DFT results

Crystal & Space group & Case & Functional & Remark & Result \\
\hline
cubic HfW₂O₈ & #198 & O vacancy, 4a (0.48, 0.48, 0.48), allowed μi giving the lowest defect ΔHf & r²SCAN with HSE06 band edges & further charges may be stable & formation energy with Fermi level at valence band top (charge +2) -5.20 eV; formation energy with Fermi level at valence band top (charge +1) -1.96 eV; formation energy with Fermi level at valence band top (charge 0) 3.25 eV \\
monoclinic AgZnGaS₃ & #8 & Zn-on-Ag antisite defect, growth conditions giving the lowest defect formation energy & r²SCAN with HSE06 band edges & - & formation energy with Fermi level at valence band top (charge +1) -0.56 eV; formation energy with Fermi level at valence band top (charge 0) 1.33 eV; formation energy with Fermi level at valence band top (charge -1) 4.02 eV \\